{"compound": "ZrNb5N6", "space_group": "R32", "system": "at 1.5 GPa", "method": "DFT (PBEsol)", "average DOS within approximately ±0.4 eV of the Fermi level [states/eV per atom]": 0.280}
{"compound": "ScBN2", "space_group": "P-3m1", "method": "DFT (PBE)", "average DOS within approximately ±0.4 eV of the Fermi level [states/eV per atom]": 0.281}
{"compound": "Si8CGe7", "space_group": "Amm2", "system": "-2% uniaxial strain along [100]", "method": "DFT (PBEsol)", "average DOS within approximately ±0.4 eV of the Fermi level [states/eV per atom]": 0.076, "strain-induced change in total energy [meV per atom]": 3.463, "uniaxial normal stress (compression negative) [GPa]": -2.854}
{"compound": "As8Te9", "space_group": "R-3m", "method": "PBE+D3(BJ)", "average DOS within approximately ±0.4 eV of the Fermi level [states/eV per atom]": 0.185}
{"compound": "WRu3O8", "space_group": "P2/m", "method": "r2SCAN meta-GGA", "remark": "doubtful: the average over energy may be far from the value at the Fermi level itself, and can even change the other way", "average DOS within approximately ±0.4 eV of the Fermi level [states/eV per atom]": 0.534}
{"compound": "W6Cr7", "space_group": "R-3m", "system": "biaxially strained by +0.75% in the (0001) plane", "method": "SCAN", "remark": "doubtful: the average over energy may be far from the value at the Fermi level itself, and can even change the other way", "average DOS within approximately ±0.4 eV of the Fermi level [states/eV per atom]": 0.979}
{"compound": "Pt3Ni4Ge3Si", "space_group": "P3m1", "method": "DFT-LDA", "average DOS within approximately ±0.4 eV of the Fermi level [states/eV per atom]": 0.438}
{"compound": "ordered WGe0.5Si1.5", "space_group": "C2/m", "method": "r2SCAN meta-GGA", "average DOS within approximately ±0.4 eV of the Fermi level [states/eV per atom]": 0.119}
{"compound": "Hf3Co2Si3", "space_group": "Cmcm", "system": "+2% biaxial strain in the (001) plane", "method": "DFT (PBE)", "average DOS within approximately ±0.4 eV of the Fermi level [states/eV per atom]": 0.722, "average in-plane stress (σxx + σyy)/2 (tensile > 0) [GPa]": 6.533}
{"compound": "WHf3O8", "space_group": "P2/m", "system": "lattice fixed to that of WRu3O8", "method": "DFT-LDA", "average DOS within approximately ±0.4 eV of the Fermi level [states/eV per atom]": 0.377}
{"compound": "Mn2FeTe3", "space_group": "R-3c", "system": "pressurized to 2 GPa", "method": "DFT (PBEsol)", "average DOS within approximately ±0.4 eV of the Fermi level [states/eV per atom]": 1.101, "near-EF spin polarization [%]": -32.33, "maximum atom-resolved spin moment [μ_B]": 2.350}
{"compound": "YBCO (YBa2Cu3O7)", "system": "-1% biaxial strain in the (001) plane", "method": "DFT (PBEsol)", "average DOS within approximately ±0.4 eV of the Fermi level [states/eV per atom]": 0.296, "strain-induced change in total energy [meV per atom]": 2.596, "average in-plane stress (σxx + σyy)/2 (tensile > 0) [GPa]": -3.280}
{"compound": "Fe3Pt4Ni5", "space_group": "Pmmm", "method": "DFT (PBEsol)", "average DOS within approximately ±0.4 eV of the Fermi level [states/eV per atom]": 0.954, "near-EF spin polarization [%]": -49.15, "maximum atom-resolved spin moment [μ_B]": 2.995}
{"compound": "Ta4WTiC6", "space_group": "C2/m", "system": "biaxially strained by -1.2% in the (100) plane", "method": "revTPSS", "average DOS within approximately ±0.4 eV of the Fermi level [states/eV per atom]": 0.321}
{"compound": "Pt3NiCu8", "space_group": "Pmmm", "system": "under uniaxial strain of +1.5% in the [100] direction", "method": "DFT-LDA", "average DOS within approximately ±0.4 eV of the Fermi level [states/eV per atom]": 0.606}
{"compound": "Sn4GeSi7", "space_group": "Cm", "system": "under uniaxial strain of -2% in the [010] direction", "method": "r2SCAN meta-GGA", "average DOS within approximately ±0.4 eV of the Fermi level [states/eV per atom]": 0.130, "strain-induced change in total energy [meV per atom]": 3.244, "uniaxial normal stress (compression negative) [GPa]": -1.891}
{"compound": "ordered MoVS3.5Se0.5", "space_group": "Pm", "system": "[001] axis strained by -3%, remaining dimensions unchanged", "method": "PBE+D3(BJ)", "average DOS within approximately ±0.4 eV of the Fermi level [states/eV per atom]": 0.317, "near-EF spin polarization [%]": -22.29, "maximum atom-resolved spin moment [μ_B]": 0.633, "strain-induced change in total energy [meV per atom]": 3.968, "uniaxial normal stress (compression negative) [GPa]": -2.338}
{"compound": "Sn2HgSe3", "space_group": "P-3m1", "method": "optB86b-vdW", "average DOS within approximately ±0.4 eV of the Fermi level [states/eV per atom]": 0.503}
{"compound": "ordered Si3.5Ge1.5C2", "space_group": "R3m", "method": "rSCAN", "average DOS within approximately ±0.4 eV of the Fermi level [states/eV per atom]": 0.223}
{"compound": "ordered WSe0.5Te1.5", "space_group": "Pm", "method": "DFT-LDA", "average DOS within approximately ±0.4 eV of the Fermi level [states/eV per atom]": 0.279}
{"compound": "W2ReO9", "space_group": "Cmmm", "method": "AM05", "average DOS within approximately ±0.4 eV of the Fermi level [states/eV per atom]": 0.132}
{"compound": "NbO2 (niobium dioxide)", "space_group": "Pa-3", "system": "lattice fixed to that of RuO2", "method": "revPBE", "average DOS within approximately ±0.4 eV of the Fermi level [states/eV per atom]": 0.589}
{"compound": "PbSi3C2Ge2", "space_group": "P3m1", "method": "r2SCAN meta-GGA", "average DOS within approximately ±0.4 eV of the Fermi level [states/eV per atom]": 0.234}
{"compound": "Ba3Sr3Mn2N6", "space_group": "P-6", "method": "DFT (PBEsol)", "average DOS within approximately ±0.4 eV of the Fermi level [states/eV per atom]": 0.461, "near-EF spin polarization [%]": 54.19, "maximum atom-resolved spin moment [μ_B]": 1.060}